Simulation summary

Calculations on a two-dimensional crystal of monoclinic NbWS2Se2 (space group Cm, no. 8) (2 ML) with PBE+rVV10L (remark: doubtful) yield a work function Φ of 5.8 eV.
With DFT (PBE), we obtain for the (0001) facet of rhombohedral Fe2S3 (space group R-3c, no. 167) (d_slab = 4.6 Å) (remark: doubtful) a work function Φ of 5.3 eV.
Calculations on the (1 1 1) facet of L12 HfRh3 (d_slab = 4.5 Å) with DFT (PBEsol) yield a work function Φ of 4.6 eV.
Calculations on the (1 1 0) facet of fcc Ti (d_slab = 14.3 Å) with WC yield a work function Φ of 2.7 eV. Measurements on Ti (P63/mmc) find a work function of 4.2 eV (photoelectric emission).
With DFT (PBEsol), we obtain for the (1 0 0) facet of orthorhombic ZrTi2O (space group Cmmm, no. 65) (d_slab = 11.7 Å) a work function Φ of 3.9 eV.
With DFT (PBE), we obtain for Mn_Ga in a sheet of NiGa2S4 (1 in every 8 substituted) (remark: not the ground state; doubtful) a work function Φ of 5.3 eV.
With r2SCAN meta-GGA, we obtain for the (11-20) facet of rhombohedral AlTaCSi (space group R3m, no. 160) (d_slab = 7.6 Å) a work function Φ of 4.1 eV.
With DFT (PBEsol), we obtain for the (0 1 0) facet of orthorhombic HfTa2ZrNbC5 (space group Imm2, no. 44) (d_slab = 6.8 Å) a work function Φ of 3.5 eV.
With DFT (PBEsol), we obtain for the (1 1 0) facet of tetragonal Mn2ZnAl (space group P4/mmm, no. 123) (d_slab = 3.8 Å) a work function Φ of 4.4 eV.
Calculations on the (10-10) facet of C14 Mg2Y (space group P63/mmc, no. 194) (d_slab = 5.2 Å) with DFT (PBE) yield a work function Φ of 3.3 eV.
Calculations on the (1 0 0) facet of tetragonal TiMoC (space group I-4m2, no. 119) (d_slab = 8.5 Å) with r2SCAN meta-GGA yield a work function Φ of 4.0 eV.
With DFT (PBE), we obtain for a two-dimensional crystal of HfZrTaSe6 a work function Φ of 4.9 eV.
Calculations on the (1 0 0) facet of orthorhombic MnAs (space group Pnma, no. 62) (d_slab = 10.8 Å) with DFT (PBEsol) yield a work function Φ of 4.8 eV.
Calculations on the (0 1 0) facet of monoclinic PdNiSi2 (space group P21/m, no. 11) (d_slab = 6.8 Å) with DFT (PBE) yield a work function Φ of 4.7 eV.
Calculations on the (1 0 0) facet of orthorhombic ZrPtSi2 (space group Pmn21, no. 31) (d_slab = 6.1 Å) with WC yield a work function Φ of 4.2 eV.
With DFT (PBEsol), we obtain for the (0001) facet of Bi-I (d_slab = 11.6 Å) a work function Φ of 4.3 eV. As measured, Bi (R-3m) has a work function of 4.22 eV (relatively uncertain, photoemission).
Calculations on the (0 0 1) facet of orthorhombic W2MoSi6 (space group Immm, no. 71) (d_slab = 4.8 Å) with DFT (PBE) yield a work function Φ of 5.0 eV.
Calculations on the (1 0 0) facet of orthorhombic PtPdSi2 (space group Pmn21, no. 31) (d_slab = 7.1 Å) with DFT (PBEsol) yield a work function Φ of 4.9 eV.
With DFT (PBEsol), we obtain for the (1 1 0) facet of full-Heusler TiFe2Sn (d_slab = 8.4 Å) (remark: doubtful) a work function Φ of 4.4 eV.
With DFT (PBE), we obtain for the (1 0 0) facet of orthorhombic FeNiB2 (space group Pmn21, no. 31) (d_slab = 6.1 Å) (remark: doubtful) a work function Φ of 5.1 eV.
With WC, we obtain for Sb_Ti in a sheet of TiSe2 (+3% in-plane biaxial strain, 25% Sb doping) a work function Φ of 5.3 eV.
Calculations on a sheet of ZrSnTe4 (space group P2/m) (1 layer) with DFT-LDA yield a work function Φ of 5.4 eV.
With DFT (PBEsol), we obtain for the (0 0 1) facet of monoclinic RuNi2Cu2 (space group C2/m, no. 12) (d_slab = 8.1 Å) a work function Φ of 4.5 eV.
With DFT (PBEsol), we obtain for a (10-10)-oriented film of Ta2NbP3 (t_film ≈ 10 Å, surface ∥ parent {11-20}_hex, Mo replacing the outermost Ta) a work function Φ of 4.5 eV.
Calculations on the (1 0 0) facet of orthorhombic Ru3Pt (space group Imm2, no. 44) (d_slab = 8.1 Å) with r2SCAN meta-GGA yield a work function Φ of 4.8 eV.
Calculations on the (11-20) facet of trigonal Si2CGe (space group P3m1, no. 156) (d_slab = 5.2 Å) with DFT-LDA yield a work function Φ of 4.8 eV.
With DFT (PBEsol), we obtain for the (001) surface of TaMo2 (space group Cmcm) (6.7 Å film) a work function Φ of 4.7 eV.
With DFT (PBEsol), we obtain for the (0 1 0) facet of B33 ZrNi (space group Cmcm, no. 63) (d_slab = 4.9 Å) a work function Φ of 3.5 eV.
Calculations on the (1 1 1) facet of cubic IrSi2 (space group Fm-3m, no. 225) (d_slab = 16.4 Å) with vdW-DF-C09 yield a work function Φ of 5.0 eV.
With DFT-LDA, we obtain for the (1 1 0) facet of fluorite-type CoSi2 (space group Fm-3m, no. 225) (d_slab = 5.6 Å) a work function Φ of 5.1 eV. Experiment gives CoSi2 (Fm-3m) a work function of 4.4 eV.
With r2SCAN meta-GGA, we obtain for a (010)-oriented film of CoCuSi2 (~12 Å thick, indexed on the ordered crystal's axes, outermost Cu replaced by Au) a work function Φ of 4.2 eV.
With PW91, we obtain for the (0 1 0) facet of monoclinic IrNiGe2 (space group P21/m, no. 11) (d_slab = 7.2 Å) a work function Φ of 4.5 eV.